Calculations on BaMgSb2 (P-6m2) with r2SCAN+rVV10 yield a volume of 34 Å³ per atom. With r2SCAN+rVV10, we obtain for La4AsO2 (#143) a volume of 24 Å³ per atom. With r2SCAN+rVV10, we obtain for Si2CO2 (#4) a ΔHf of -1.9 eV/atom. Calculations on ZnAt2(0001) surface (#164) with r2SCAN yield an E_surf of 0.0 J/m². Calculations on the zinc cobalt oxide Zn3CoO4 (#26) with r2SCAN+U yield a maximum local moment m_max of 2.47 μ_B, a net magnetization of 0.00 T and an energy change from FM to the most stable non-FM ordering of -29 meV per magnetic atom. With r2SCAN+rVV10, we obtain for the silver zinc arsenide AgZnAs (#216) a crystallographic density Dx of 7.18 g/cc, an E_hull (compound itself excluded from the hull) of 161 meV atom⁻¹, an atomization energy per atom of 2.61 eV/atom and a DOS at EF of 0.08 per eV per atom. With r2SCAN, we obtain for the V-Mo compound V2Mo (#139) a ΔHf of -0.1 eV/atom. With r2SCAN+D4, we obtain for Bi4As2Te3 (P-3m1) a modulus of rigidity (G) of 24 GPa and a Young's modulus (Y) of 58 GPa. With r2SCAN+rVV10, we obtain for LaGa3O6 (Pna21) a crystallographic density Dx of 5.49 g/cc and an atomization energy per atom of 5.54 eV/atom. With r2SCAN, we obtain for the yttrium zinc ruthenium oxide Y2ZnRuO6 (#47) a crystallographic density Dx of 6.09 g/cc, an E_hull (compound itself excluded from the hull) of 236 meV atom⁻¹ and an atomization energy per atom of 5.72 eV/atom. Calculations on SnNb2SbO7F (#4) with HSE06 yield a computed lowest direct bandgap of 3.58 eV and a crystallographic density Dx of 5.40 g/cc. With HSE06, we obtain for MnFeO3 (Cc) an average altermagnetic splitting ⟨ΔE⟩ from HSE06 of 0.060 eV. With G0W0 from r2SCAN, we obtain for NaNO3 (P4332) a min. Eg^dir (G0W0, r2SCAN start) of 9.60 eV and a r2SCAN-based G0W0 direct–fundamental gap difference of 0.00 eV. With r2SCAN, we obtain for Y3Fe2Co4Si6 (C2/m) a magnetic moment per atom of 0.0 Bohr magnetons per atom. Calculations on ArSe2 (#4) with r2SCAN+rVV10 yield a ΔHf of 0.0 eV/atom. Calculations on SbCl4F (#87) with optB86b-vdW yield a computed band gap Eg of 1.4 eV.